First-principles data

With r2SCAN+SOC, we obtain for a Ca dopant on a Sr site in SrAgP (P63/mmc, #194) (1/18 substitution) a substitution energy of 0.2 eV.
Calculations on Pb substituting for Ga (site 2 of 2) in Sc9Ga3O2 (P-3m1) (1 in 6) with PET-MAD-S 1.6 (machine-learned potential) yield a substitution energy of 0.4 eV.